Crystal	Symmetry	Case	Theory	Nearest-neighbor Ru-Se distance (charge state +1) [Å]	off-center displacement of Ru (charge state +1) [Å]	Nearest-neighbor Ru-Se distance (charge state 0) [Å]	off-center displacement of Ru (charge state 0) [Å]	Nearest-neighbor Ru-Se distance (charge state -1) [Å]	off-center displacement of Ru (charge state -1) [Å]
MgZnSe2	P-4m2	Ru on Zn's site, an ordered alloy	r²SCAN+rVV10	2.42	0.14	2.56	0.00	2.56	0.00